First-principles data

ZrTi₂Nb (#123); r2SCAN meta-GGA; density ρ: 6.04 g/cm³; ΔE vs. competing phases: 95 meV atom⁻¹; crystal binding energy relative to isolated atoms: 5.28 eV per atom; N(E_F): 1.16 per eV per atom
RuWO₆ (#3); r2SCAN+rVV10; density ρ: 6.59 g/cm³; ΔE vs. competing phases: 62 meV atom⁻¹; crystal binding energy relative to isolated atoms: 5.60 eV per atom